At the r2SCAN level, the 12 O atoms (those within 4 Å of the defect) at interstitial H (charge -1; as H on metal; nearest metals Ga at 1.8 Å, In at 1.8 Å, In at 2.9 Å, Ga at 3.0 Å and Ga at 3.3 Å) in amorphous indium gallium oxide with an atomic In:Ga ratio of 2:1 (remark: not checked against measurements; a learned potential made the glass; usually not the lowest form at this charge; without the cell's charged background, about 0.2 eV higher per unit of positive charge) shows a mean initial-state O 1s binding-energy shift (relative to the same atoms without the defect) of -0.01 eV.
According to HSE06-D3//r2SCAN+rVV10, MoO2Cl2 adsorbed on bare monoclinic HfO2(-111) (coverage 0.76 per nm², intact) (remark: not checked against measurements) has an adsorption energy (negative if bound) of -3.12 eV.
According to PBE0-D3(BJ), the gas-phase reaction GeCl4(NCMe) → GeCl4 + MeCN (NCMe: acetonitrile) (remark: not checked against measurements; a ligand is only loosely held) has a bond dissociation enthalpy at 298 K of 8.1 kJ/mol and a reaction entropy at 298 K and 1 bar of 102 J/(mol K).
According to r2SCAN+rVV10, layered hexagonal (held flat) Al0.67Sc0.33N with Gd on 16.7% of the cation sites (stress-free, one quasi-random Al24Sc16Gd8N48 cell) has a volume per cation site of 24.57 Å³ and a c/a ratio of 1.276.
According to scalar-relativistic MP2, the isolated neutral S–Re diatomic system (lowest electronic state found, relative to the separate atoms) (remark: not checked against measurements) has an interaction energy (0.4 Å apart) of 3269.6 eV, an interaction energy (0.45 Å apart) of 2307.4 eV, an interaction energy (0.5 Å apart) of 1655.7 eV, an interaction energy (0.6 Å apart) of 908.4 eV, an interaction energy (0.7 Å apart) of 536.1 eV and an interaction energy (0.8 Å apart) of 327.5 eV.
According to rev-vdW-DF2//r2SCAN+rVV10, the reaction O-H* + O-Zr(NMe2)3* → (O)2Zr(NMe2)2* + HNMe2 (later ligand exchange; following O-H* + Zr(NMe2)4 → O-Zr(NMe2)3* + HNMe2; the grafted Zr is bonded to two O of the surface) on hydroxylated monoclinic ZrO₂(-111) surface with a bridging OH density of 4.5 nm⁻² (1.33 nm² cell) (remark: r2SCAN+rVV10 missed its lab check on barriers) has an activation barrier of 1.09 eV and a reverse barrier (from the adsorbed products) of 0.61 eV.
According to PBEsol + non-self-consistent spin-orbit coupling on rescaled r2SCAN geometries, a free-standing 0.95 nm diameter [110] nanowire of AlPt (P2₁3) (34 atoms per repeat, as Al17Pt17, 300 K, current along the wire) (remark: not checked against measurements; partly reconstructed from the ideal cut; very sensitive to the Fermi level) has a ballistic conductance of 1.30 G₀, a ballistic conductance per cross-sectional area of 0.141 ×10¹⁵ S/m², a ratio to the bulk's ballistic conductance per area of 0.706 and a ratio to the bulk's conductivity (at the same constant relaxation time) of 0.408.
According to optB88-vdW//rev-vdW-DF2, HN(CH₃)₂* ⟶ CH₃NHCH₂* + H* at the Si-terminated (011) facet of RhSi (MnP structure type, lattice constants b < a < c) (remark: not checked against measurements) has a reaction energy (each species adsorbed separately) of 0.54 eV.